Simulation summary

When a substitutional zirconium impurity at the hafnium site (Zr_Hf) in AlTa2Hf2C3 (P63/mmc, hexagonal) (doped with 6.25% zirconium) is calculated with PBEsol, the density of states within about 0.4 eV of the Fermi level is 0.255 states/eV per atom.
We ran HSE06 on a neutral vacancy on the manganese sublattice (V_Mn) in Fe4MnSc (F-43m, cubic) (24-atom simulation cell) and found that its density of states within about 0.4 eV of the Fermi level is 0.539 states/eV per atom, its spin polarisation near the Fermi level is -58.00 %, its net spin moment of the cell is 50.84 μB and its largest spin moment on one atom is 3.962 μB.
When the (100) surface of BaMgGaSn2 (I-4m2) (9.4 Å film) is calculated with MS0 (remark: doubtful: it includes the strain energy of another functional's geometry), the surface energy is 0.61 J/m2.
When a substitutional zinc impurity at the manganese site (Zn_Mn) (next to 6 Al and 6 Mn) in gamma2-Al8Mn5 (R3m, rhombohedral) (1 of 10 replaced) is calculated with PBEsol+DMFT, the largest lasting moment of a d shell in the paramagnet is 2.714 μB and the largest instantaneous moment of a d shell is 3.121 μB.
When a substitutional silicon impurity at the titanium site (Si_Ti) in 1T-TiSe2 (P-3m1, trigonal) (1 of 9 replaced) is calculated with r²SCAN+D3(BJ), the lattice constant a is 3.543 Å, the lattice constant c is 6.043 Å, the mean distance from the doped site to its 6 nearest neighbours is 2.463 Å and the change in volume per atom is 0.455 %.
When a (110) slab of ZnCuAuRh (F-43m, cubic) (10.6 Å thick film) is calculated with HSE06, the work function is 4.63 eV.
We ran LDA on a (010) slab of SnHfSe2Te2 (C2/m, monoclinic) (7.7 Å thick film) (remark: doubtful: it includes the strain energy of another functional's geometry) and found that its surface energy is 0.64 J/m2.
We ran r²SCAN+SOC on a (010) slab of MgBaF4 (Cmcm, orthorhombic) (21.6 Å thick film) and found that its ionization energy is 8.73 eV.
When a substitutional nickel impurity at the mercury site (Ni_Hg) in SnHgCu2S4 (I-42m, tetragonal) (1 of 4 replaced) is calculated with r²SCAN+rVV10 (remark: doubtful: the moment doesn't fit the electron count, so bands are partly filled on this k-mesh), the net spin moment of the cell is 1.778 μB and the largest spin moment on one atom is 1.081 μB.
When a film with its surfaces parallel to the (001) planes of AuTa4 (film thickness ~11 Å, {110}-oriented with respect to the parent cubic axes, Nb in place of the outermost Ta) is calculated with PBEsol, the density of states within about 0.2 eV of the Fermi level is 0.835 states/eV per atom.
We ran WC on a (110) slab of Mo8W2Nb (C2/m, monoclinic) (8.3 Å thick film) (remark: doubtful: it includes the strain energy of another functional's geometry) and found that its surface energy is 3.59 J/m2.
We ran PBEsol on a neutral vacancy on the platinum sublattice (V_Pt) (site 4 of 4) in In2CuPt9 (P4/mmm, tetragonal) (24-atom simulation cell) and found that its density of states within about 0.4 eV of the Fermi level is 0.780 states/eV per atom.
When BaCa2RuFe2O9 (P3m1) is calculated with PBEsol (remark: doubtful: the cell and its end members may not have kept one structure), the energy of mixing from Ba3RuFe2O9 and Ca3RuFe2O9 in the P-3m1 structure is 7.955 meV/atom.
When a substitutional phosphorus impurity at the oxygen site (P_O) in ScOF (Pnma, orthorhombic) (1 of 16 replaced) is calculated with r²SCAN0 (remark: doubtful), the calculated widest gap near the Fermi level is 2.887 eV.
When a (110) slab of Ir4FeRu (Pmmm, orthorhombic) (8.7 Å thick film) is calculated with PBEsol, the density of states within about 0.2 eV of the Fermi level is 1.178 states/eV per atom, the spin polarisation near the Fermi level is -9.12 % and the largest spin moment on one atom is 2.728 μB.
We ran r2SCAN on Ge4S2SeTe (R3m, rhombohedral) and found that its hole mass (harmonic mean over directions) is 0.488 m_e.
When neutral hydrogen in an interstitial position (H_i) in MgGeP2O8 (C2/m, monoclinic) (48-atom simulation cell) is calculated with LDA (remark: doubtful), the calculated widest gap near the Fermi level is 2.927 eV.
We ran PBEsol on the (010) surface of Pt3Cu7 (C2/m) (3.7 Å film) and found that its work function is 4.99 eV.
We ran r²SCAN+rVV10 on GeSb2Te4 (R3m, rhombohedral) and found that its lattice constant a is 4.227 Å and its lattice constant c is 42.86 Å.
When a neutral barium self-interstitial (Ba_i) in Al4Mg8Ba (I4/mmm, tetragonal) (52-site supercell, all Δμ = 0 relative to the elemental phases) is calculated with r2SCAN, the formation energy is 3.09 eV.
When a substitutional copper impurity at the gold site (Cu_Au) in AuPtCa2 (P4/mmm, tetragonal) (1 of 8 replaced) is calculated with HSE12s, the density of states within about 0.4 eV of the Fermi level is 0.363 states/eV per atom.
When a neutral vanadium-on-molybdenum antisite in MoVTaC2 (R3m, rhombohedral) (35-site supercell, all Δμ = 0 relative to the elemental phases) is calculated with r²SCAN+SOC, the formation energy is -0.77 eV.
We ran r2SCAN on a neutral yttrium-on-zinc antisite (Y_Zn) in Zn2RuY (I4/mmm, tetragonal) (32-atom simulation cell) and found that its mean outward shift of the defect site's first shell of neighbours is 0.080 Å and its largest shift of a host atom is 0.132 Å.
When a (100) slab of GaPd2MgSr (I-4m2, tetragonal) (4.2 Å thick film) is calculated with r2SCAN, the calculated band gap is 0.00 eV.